Calculated properties

When Co2Mg3Sc2 (C2/m) (uniaxial [001] strain of -2.4%) is calculated with DFT (r2SCAN), the maximum first-shell bond length around magnesium is 3.335 Å and the average transverse strain is 0.799 %. When Cl2GaI2Y (P-1) (+2% (001) biaxial strain) is calculated with DFT (r2SCAN), the computed VBM–CBM gap is 2.06 eV. We ran PET-MAD-S 1.6 (machine-learned potential) on In2MgN4Sn (Pmm2) and found that its formation energy per atom is -0.19 eV per atom. When V2Sn (I4/mmm) is calculated with r2SCAN-L, the volume per atom is 15.8 Å³ per atom. We ran DFT (PBEsol) on Au2CuGe4 (R-3m) and found that its lowest zone-center optical phonon frequency (negative if imaginary) is 27.76 cm^-1. We ran PBEsol+DMFT on BaCrO6SnSr (F-43m) and found that its computed VBM–CBM gap is 0.38 eV. When Al2BaHfO6 (R-3) is calculated with DFT (r2SCAN), the computed VBM–CBM gap is 4.53 eV. When cubic Br3CsPb (Pm-3m) is calculated with PBEsol+D3(BJ) (remark: doubtful: it includes the strain energy of another functional's geometry), the formation energy per atom is -1.51 eV per atom.